Formula, Space group, System, Functional, Remark, Result
YPtCuGa2, P4/nmm, "Sc substituting for Y, 1 in 6", vdW-DF2, -, electronic density of states near the Fermi level (within about 0.4 eV) 0.540 states/eV per atom
Rh9Sc2La, C2/m, "Ni on the Rh site (12-fold site), sublattice concentration 1/27", DFT (PBEsol), -, electronic density of states near the Fermi level (within about 0.4 eV) 1.012 states/eV per atom
Co7Ti4Ge6, Im-3m, "Sb on the Ge site, 8.33% Sb doping", DFT (r2SCAN), -, electronic density of states near the Fermi level (within about 0.4 eV) 0.785 states/eV per atom
Zr3Pt3Al2Ga, Amm2, -, DFT (PBEsol), -, electronic density of states near the Fermi level (within about 0.4 eV) 0.413 states/eV per atom
Sr4SbP2, I-42d, "neutral interstitial Xe, periodic cell with 28 atoms", rMS-RPBEl, "doubtful: the cells may differ in a second way, such as a distortion that only some of them made, so their differences needn't come from the stated change", electronic density of states near the Fermi level (within about 0.4 eV) 0.013 states/eV per atom
In3AlN3As, Pm, "C substituting for As, 1 in 4", DFT (LDA), "doubtful: the cells may differ in a second way, such as a distortion that only some of them made, so their differences needn't come from the stated change", electronic density of states near the Fermi level (within about 0.4 eV) 0.074 states/eV per atom
Rh2IrV, P4/mmm, "neutral vanadium vacancy, periodic cell with 32 atoms", DFT (PBEsol), -, electronic density of states near the Fermi level (within about 0.4 eV) 0.803 states/eV per atom
NiPtCo2, P4/mmm, "neutral Co vacancy, periodic cell with 32 atoms", GAM, -, electronic density of states near the Fermi level (within about 0.4 eV) 1.156 states/eV per atom; spin polarisation near the Fermi level -74.79 %; net spin magnetic moment per cell 38.09 μB; largest local spin magnetic moment μ_spin 2.012 μB